InPt2Tb (space group #194) | r²SCAN | energy of formation: -1.09 eV/atom